compound & symmetry & system & functional & result \\
\hline
Rb2Li14Pb3O14 & Immm & holes & r2SCAN + SOC & thermoelectric power (TEP) at 300 K with doping of 1e+18 per cubic centimetre 708 μV/K; thermoelectric power (TEP) at 300 K with doping of 1e+19 per cubic centimetre 510 μV/K; thermoelectric power (TEP) at 300 K with doping of 1e+20 per cubic centimetre 314 μV/K; thermoelectric power (TEP) at 300 K with doping of 1e+21 per cubic centimetre 138 μV/K \\
tetragonal BaTiN2 & No. 129 & conduction-band electrons & HSE06 + SOC & thermoelectric power (TEP) at 300 K with doping of 1e+18 per cubic centimetre -463 μV/K; thermoelectric power (TEP) at 300 K with doping of 1e+19 per cubic centimetre -265 μV/K; thermoelectric power (TEP) at 300 K with doping of 1e+20 per cubic centimetre -79 μV/K \\